Computed values

Formula, Space group, Functional, Remark, Result
CaRu2O5, Cmcm, DFT (r2SCAN), -, largest atomic moment 0.99 μB; magnetisation 0.00 T; lead of parallel spins over the best other order -91 meV per magnetic atom
MgFeGa, C2/m, DFT (r2SCAN), the magnetic order is undecided, largest atomic moment 2.59 μB; magnetisation 0.00 T; size of the spin polarisation at Fermi level 0.00 %; lead of parallel spins over the best other order -3.2 meV per magnetic atom
TiMnH, P4/nmm, DFT (r2SCAN), -, largest atomic moment 3.43 μB; lead of parallel spins over the best other order -86 meV per magnetic atom
SnIrO4, P2/m, r2SCAN+rVV10, -, largest atomic moment 0.30 μB; magnetisation 0.00 T; size of the spin polarisation at Fermi level 0.00 %; lead of parallel spins over the best other order -11 meV per magnetic atom
Ni2Pd3Au, Amm2, DFT (r2SCAN), -, largest atomic moment 1.10 μB; size of the spin polarisation at Fermi level 57 %
Ta4Fe3Co3Si2, P-6m2, DFT (r2SCAN), -, largest atomic moment 2.08 μB; magnetisation 0.42 T; size of the spin polarisation at Fermi level 39 %; lead of parallel spins over the best other order 11.3 meV per magnetic atom
Ru2WO7, Cmmm, r2SCAN+rVV10, -, largest atomic moment 0.60 μB; magnetisation 0.00 T; size of the spin polarisation at Fermi level 0.00 %; lead of parallel spins over the best other order -50 meV per magnetic atom
Ag3ZnFe3F14, R-3m, DFT (r2SCAN), the magnetic order is undecided, largest atomic moment 3.98 μB; magnetisation 0.20 T; lead of parallel spins over the best other order -69 meV per magnetic atom